Simulation summary

We ran PBEsol, at 300 K with vibrations on Mg₄B₆O₁₂Te (I-43m) and found that its finite-temperature volume V at 300 K (DFT-PBEsol, vibrations included) is 10.50 Å3/atom.
When Au3InO6 (R-3m) is calculated with r²SCAN, the formation energy per atom is -0.55 eV per atom.